First-principles data

| formula | case | functional | remark | reaction threshold energy from thermochemistry at 0 K [eV] |
|---|---|---|---|---|
| gas-phase ion-pair formation e⁻ + Hdmap → (CH3)2NCH2C(CH3)OH⁺ (rearranged) + H⁻ + e⁻ | parent molecule: 1-dimethylamino-2-propanol | PBE0-D3(BJ)//ωB97X-D3(BJ) | not checked against measurements | 8.08 |